Computed values

Q: What does PET-OMat-S (machine-learned potential) give for tetragonal AuTa8 (I4/mmm)?
A: The elastic constant C44 is 74.94 GPa, the Poisson's ratio (Hill average) is 0.366, the longitudinal speed of sound in a polycrystal is 4.006 km/s, the transverse speed of sound in a polycrystal is 1.840 km/s and the elastic Debye temperature is 234.8 K.

Task: estimate the r2SCAN-L result for HfAu2Ga (P4/mmm).
Answer: density of states within about 0.2 eV of the Fermi level 0.677 states/eV per atom and mean Fermi velocity 5.073 10⁵ m/s

Task: estimate the DFT-PBEsol result for trigonal ZnCoCa2O2Se2 (P3m1) (remark: not the ground state).
Answer: volume 18 Å³/atom

Task: estimate the rVV10 result for monoclinic AlBN2 (Pm) ([100] axis strained by +2%, remaining dimensions unchanged) (remark: without LO-TO splitting).
Answer: highest zone-center phonon 1385 cm-1